Simulation summary

Q: What does DFT (PBEsol) give for the LiSbTe2 (11-20) surface [R-3m] (6.4 Å film)?
A: The mean NN distance is 2.919 Å, the film thickness (nucleus to nucleus) is 4.133 Å and the closest atom–atom distance is 2.867 Å.

Task: estimate the PBE+D3(BJ) result for a free-standing 2D crystal of YScCl6 [R3] (2 layers).
Answer: mean NN distance 2.512 Å, geometric thickness (center to center of the outermost atoms) 8.847 Å and mean layer spacing 5.951 Å

Task: estimate the DFT (PBEsol) result for the WTiSi2 (100) surface [Imm2] (4.6 Å film).
Answer: mean NN distance 2.519 Å, film thickness (nucleus to nucleus) 3.174 Å and closest atom–atom distance 2.469 Å

Q: What does rVV10 give for a free-standing 2D crystal of α-germanium(II) selenide [Pnma] (3 layers)?
A: The mean NN distance is 2.602 Å, the geometric thickness (center to center of the outermost atoms) is 13.91 Å and the mean layer spacing is 5.634 Å.

Task: estimate the DFT (PBE) result for the AlB2P3 (11-20) surface [P3m1] (6.8 Å film).
Answer: mean NN distance 2.000 Å, film thickness (nucleus to nucleus) 6.230 Å and closest atom–atom distance 1.904 Å

Task: estimate the DFT (PBE) result for the cobalt ditelluride (110) surface [Pa-3] (8.9 Å film).
Answer: mean NN distance 2.517 Å, film thickness (nucleus to nucleus) 8.692 Å and closest atom–atom distance 2.441 Å

Task: estimate the DFT (r2SCAN) result for the (100) surface of B3NP2 [Imm2] (4.5 Å film).
Answer: mean NN distance 1.657 Å, film thickness (nucleus to nucleus) 3.461 Å and closest atom–atom distance 1.443 Å

Task: estimate the rev-vdW-DF2 result for a free-standing 2D crystal of Fe2SSe [P4mm] (3 layers) (remark: doubtful).
Answer: mean NN distance 2.194 Å, geometric thickness (center to center of the outermost atoms) 13.05 Å and mean layer spacing 5.220 Å